Simulation summary

When the O atom (of those within 4 Å) whose 1s level changes most at an O vacancy (charge 0) in amorphous indium gallium oxide with an atomic In:Ga ratio of 1:1 is calculated with LAK on r2SCAN geometries (remark: such values missed their lab check; a learned potential made the glass; some sites may ionize in a larger cell; some sites aren't minima in HSE06; some sites include a lasting rearrangement of the glass), the size of the quadrupole coupling C_Q of ¹⁷O (mean over 16 sites) is 3.91 MHz, the size of the quadrupole coupling C_Q of ¹⁷O (lowest of 16 sites) is 1.50 MHz, the size of the quadrupole coupling C_Q of ¹⁷O (highest of 16 sites) is 5.35 MHz and the scatter (1σ) of the size of the quadrupole coupling C_Q of ¹⁷O (over 16 sites) is 1.33 MHz. When the reaction O-H* + SiMe(OMe)3 → O-SiMe(OMe)2* + MeOH (first ligand exchange) on OH-terminated amorphous SiO2 (4.1 OH nm⁻²) (1.45 nm² surface cell) is calculated with r2SCAN+rVV10 (remark: not checked against measurements; one patch of a glass that a learned potential made), the adsorption energy before reaction (negative if bound) is -1.26 eV, the reaction energy (from the separated reactants to the separated products) is -0.82 eV, the reaction energy (from the separated reactants to the separated products, at the best site found) is -0.90 eV, the reaction energy (from the separated reactants to the adsorbed products, before desorption) is -1.20 eV and the desorption energy of the gaseous product is 0.38 eV. We ran PBEsol ΔSCF on HSE06 geometries on a Ga atom (bonded to 3 N at 1.94 Å; 2.0 Å from the defect's centre; 6.0 Å into the Al0.25Ga0.75N from the interface at the Ga face (0001) of Al0.25Ga0.75N) at an N vacancy (charge +1; 6.1 Å into the Al0.25Ga0.75N from the interface at the N face (000-1) of Al0.25Ga0.75N) in a stack of Al2O3 film on the Al0.25Ga0.75N(0001) substrate (remark: atoms' shifts narrowly missed their lab check; one small model of the interface; the glass has partly ordered) and found that its core-level Ga 2p binding-energy shift (relative to the mean line inside the Al0.25Ga0.75N without the defect) is 0.55 eV, its initial-state part of the Ga 2p shift (relative to the mean line inside the Al0.25Ga0.75N without the defect) is 0.95 eV and its final-state (screening) part of the Ga 2p shift (relative to the mean line inside the Al0.25Ga0.75N without the defect) is -0.40 eV. When an interstitial Cu atom next to Si at the Hf position (Cu(i)–Si(Hf)) in monoclinic hafnium dioxide (most favourable atomic arrangement for each defect charge) is calculated with hybrid DFT (HSE06) (remark: the supercell may bias an open shell's anisotropy; not checked against measurements), the lowest principal value of the elastic dipole (positive if it expands the crystal) (charge +2, Fermi level at the valence band top) is -13.3 eV, the middle principal value of the elastic dipole (positive if it expands the crystal) (charge +2, Fermi level at the valence band top) is 3.2 eV and the highest principal value of the elastic dipole (positive if it expands the crystal) (charge +2, Fermi level at the valence band top) is 10.4 eV.